At the r²SCAN on HSE06 geometries level, a defect pair of a Ta atom occupying a Hf lattice site and an Al atom occupying a Hf lattice site (Ta_{Hf}–Al_{Hf}) in ordered Hf0.5Zr0.5O2 (Pc) (polar orthorhombic phase, Hf and Zr in alternate (001) planes, charge -1, spin 1/2, about C1 symmetry, nucleus: O with 1 Ta at 2.04 Å, 1 Zr at 2.12 Å and 1 Hf at 2.16 Å, 2.04 Å from the atom with the most spin) shows an electric quadrupole interaction constant eQV_zz/h of O-17 of 2.35 MHz and an integrated spin magnetization in the atom's Voronoi volume of 0.040 electrons. According to rev-vdW-DF2, O2 dissociation (O2* → 2 O*) on Rh(211) with 1.7 preadsorbed Cp ligands per nm² (slab cell with a surface area of 1.78 nm²) (remark: this method missed its lab check on clean surfaces' barriers; it may split as it lands; the search may have missed a lower arrangement of the layer) has a forward activation barrier from the adsorbed reactant of 0.20 eV. According to r2SCAN, rutile GeO2 (P42/mnm) doped with Ce on 2.08% of the Ge sites (7.5×10²⁰ cm⁻³) (neutral-dopant supercell, cell held at the pristine r2SCAN lattice, point symmetry mmm at the site, spin-orbit coupling omitted) (remark: not checked against measurements; another form is close in energy, and other methods may prefer it) has a calculated mean energy of the Ce f level in the gap (above the valence band edge) of 2.55 eV, a calculated bottom of the Ce f level in the gap (above the valence band edge) of 2.55 eV, a calculated top of the Ce f level in the gap (above the valence band edge) of 2.55 eV, a filling of the Ce f level in the gap of 0.0 % and a share on Ce of the Ce f level in the gap of 99 %. According to r²SCAN on HSE06 geometries, Au on Si's site in 3C-SiC (F-43m) (3C polytype, charge -1, spin 1, about C3v symmetry) (remark: the ground state is unsure) has a total gold spin population of 0.41 electrons, a total carbon spin population of 1.40 electrons and a total silicon spin population of 0.19 electrons. According to RPBE//rev-vdW-DF2, the reaction cyclo[C(CC)CHCHCHCH]* → CHCHCHCHCCC* on Mo(110) precovered with 10.7 O per nm² (slab cell with a surface area of 1.12 nm²) (remark: the layer has a lower arrangement that the search missed; the barrier may be far too high, as the path may not begin at the reactant's lowest pose; the layer rearranges into a higher form than its reference, and a lower one may exist) has an E_TS(covered) − E_TS(clean), both relative to the gas phase of 3.57 eV. At the r²SCAN on r²SCAN+rVV10 geometries level, a C atom (in C4H13N2Si; bonded to 3 H and N; C-N 1.50 Å; one of 2 alike) of the adsorbed product of the step O-H* + SiH(NMe2)3 → O-SiH(NMe2)2* + HNMe2 on chlorinated (0001) surface of α-Al2O3 carrying 5.1 terminal (singly bonded) Cl and 5.1 bridging OH per nm² (adsorbate coverage of 0.73 per nm²) (remark: the product may have lower forms) shows a C Bader charge (ground state) of 0.25 e, a C Bader charge (core-hole state, incl. hole charge) of -0.82 e, a core-hole-induced increase in the adsorbate's Bader electron count (overestimates CT) of 0.14 and a range of initial-state C 1s core-level shifts among like atoms (max − min) of 0.07 eV. At the ωB97M-V/SMD//B3LYP-D4 with 12 explicit outer waters level, the aqueous equilibrium [Fe(H2O)6]³⁺ + C4H2O4²⁻ ⇌ [Fe(C4H2O4)(H2O)4]⁺ + 2 H2O (ligand, in any protonation state: maleate) (remark: this method missed its lab check; the method's mean absolute error on like measurements is 2.5 log units) shows a log10 of the complex formation constant at 25 °C of 7.9 and a ΔG°_rxn(25 °C) of -45.1 kJ mol⁻¹. According to rev-vdW-DF2//r²SCAN+rVV10, the ligand transfer F* + TiCl4 → Cl* + TiFCl3, which hands Cl to the added Zr atom (originally bonded to 6 F) on β-ZrF4(100) bearing one additional ZrF4 unit (1.54 nm² slab cell) (remark: r2SCAN+rVV10 missed its lab check on barriers; a higher saddle may lie on the way; a lower path may exist; the saddle may be that of another motion) has an energy barrier from the start of the reaction path of 0.14 eV, an energy of the transition state relative to the isolated reactants of -0.49 eV and a reverse activation energy from the adsorbed products of 0.15 eV. At the r2SCAN level, an extra Y atom in amorphous Ru46W28N26 (relaxed from the largest voids, mean over sites) (remark: this method missed its lab check; a learned potential made the glass; the glass settled further at some sites; single hops understate the barrier to diffusion) shows a minimum single-hop barrier of 1.62 eV. At the PBEsol level, the band of the antisymmetric C-H stretch of CH2 bonded to two C (one mode per cell) at the reacting site after the step N-H* + Ru(EtCp)(dmpd) → N-Ru(EtCp)* + Hdmpd (dmpd = 2,4-dimethylpentadienyl) on β-Si3N4(0001) with NH2 and NH coverages of 6.0 and 6.0 nm⁻² (1.5 nm² per periodic cell) (remark: not checked against measurements; the product may have lower forms) shows an IR band intensity per simulation cell (electric field along the surface normal) of 3.0 km/mol. At the r²SCAN on HSE06 geometries level, a defect pair of a Li interstitial defect and a Ca atom occupying a Ga lattice site (Li_{i}–Ca_{Ga}) in wurtzite GaN (charge +1, spin 1/2, about Cs symmetry, nucleus: Ca with 5 N at 2.17 to 2.88 Å and 1 Li at 2.47 Å, part of the defect, 2.17 Å from the atom with the most spin) (remark: the isotropic part lacks core polarization) shows a ⁴³Ca Fermi contact coupling of -11.0 MHz and an anisotropic ⁴³Ca hyperfine constant b (A∥ = a + 2b) of -8.46 MHz. According to r2SCAN, a near-interfacial V_Ge center in a HfO2-on-Ge(001) stack (4.7 Å from interface 1 into the Ge, upper (001) Ge face in contact with HfO2, 4×Ge bonds at the site, E_F at Ge valence-band top, chemical potential from Ge) (remark: one site in one model; not checked against measurements) has an E^f (q = +2) of 3.66 eV, an E^f (q = +1) of 3.15 eV, an E^f (q = 0) of 2.73 eV and an E^f (q = -3) of 3.23 eV. At the optB86b-vdW on r²SCAN geometries level, La diffusing by the vacancy mechanism in hexagonal TaN (P-62m) (substituting for Ta, as a complex with a vacant Ta site) (remark: the same calculation in r2SCAN missed its lab check; may not be converged with the cell's size; a structure wasn't relaxed in its final electronic state) shows an activation energy for diffusion with a frozen-in vacancy concentration of 4.75 eV. At the r2SCAN level, a defect pair of a Sn atom occupying a Ga lattice site and a B atom occupying a Ga lattice site (Sn_{Ga}–B_{Ga}) in zinc-blende GaAs (charge +1, Cs symmetry, local vibrational mode: the highest of 3) shows a harmonic wavenumber ν̃ of 501 1/cm, a harmonic wavenumber for a supercell of 64 lattice sites with single-k-point sampling of 505 1/cm and a harmonic wavenumber ν̃ after ¹¹B → ¹⁰B isotope substitution of the defect boron atom of 523 1/cm. At the HSE06-D3(BJ)//r²SCAN+rVV10 level, the etch step (*GeH)(*Si)2Si(OH) + H2O(g) → (*GeH)(*Si)Si(OH)2 + *SiH (H2O breaking the Si-Si back bond) on Si0.5Ge0.5(100)-(2×1), with one H on each dimer atom (at the Si that starts bonded to O at 1.66, Si at 2.35, Si at 2.36 and Ge at 2.47 Å, whose 2.36 Å bond breaks, 1.22 nm² cell) (remark: r2SCAN+rVV10 missed its lab check on barriers; one random arrangement of the alloy) shows an intrinsic activation barrier (referenced to the adsorbed reactants) of 1.59 eV, an E(TS) − E(separated reactants) of 1.12 eV and a backward barrier of 1.43 eV. At the r²SCAN+rVV10 level, a surface O atom (bonded to Ge, and to Hf of the adsorbate; 0.1 Å above the adsorbate-free surface's top heavy atom) beside reacted Hf(NMe2)4 (turned into C8H26HfN4O (with H2O from the slab, on Ge and O)) on (OH + H)/Ge(100)-(2×1) (one pair per dimer, all OH on one side of the row) (adsorbate coverage of 0.78 per nm²) (remark: other products may be lower) shows a d(O–Ge) of 1.74 angstrom and a distance from surface O to the bonded Hf atom of the adsorbate of 2.09 angstrom.